Calculated properties

crystal & case & theory & remark & lower limit of log10 of the uptake-rate ratio Cu(111)/SiO2 at 150 °C & lower limit of log10 of the uptake-rate ratio Cu(111)/SiO2 at 250 °C & lower limit of log10 of the uptake-rate ratio Cu(111)/SiO2 at 350 °C & upper limit of log10 of the uptake rate on Cu(111) over that on SiO2 at 150 °C & upper limit of log10 of the uptake rate on Cu(111) over that on SiO2 at 250 °C & upper limit of log10 of the uptake rate on Cu(111) over that on SiO2 at 350 °C \\
\hline
clean (111) surface of copper in comparison with amorphous SiO2 bearing 4.1 OH per square nanometer & initial uptake of HfCl4 after the inhibitor trimethoxy(propyl)silane (100 Pa; a layer with a one-molecule gap in each cell wherever it stays), gas-phase precursor at a pressure of 10 Pa & transition-state theory on optB88-vdW//r²SCAN+rVV10 (no better than guessing on published processes) & r2SCAN+rVV10 missed its lab check on sticking probabilities; first steps on ideal surfaces, not a film's selectivity; one patch of a glass that a learned potential made; the limits are for a further step that takes 1 s or no time; the slab has a lower form; this approach missed its lab check on selectivity & -8.1 & -9.6 & -10.6 & 0.0 & 0.0 & 0.0 \\